When WNbCN (Pmma, no. 51) (biaxial ε_∥ = -4.5%, (001) plane) is calculated with r2SCAN, the lattice parameter along the a axis is 5.298 Å, the lattice parameter b is 2.828 Å, the c-axis length is 5.277 Å, the volumetric mass density is 12.72 g/cc, the mean nearest-neighbor separation is 2.145 Å and the smallest first-neighbour distance of tungsten is 2.135 Å.

We ran PBE on TaSbO5 (I4mm, no. 107) and found that its lattice parameter along the a axis is 5.335 Å, its c-axis length is 9.315 Å, its volumetric mass density is 4.795 g/cc and its mean nearest-neighbor separation is 1.914 Å.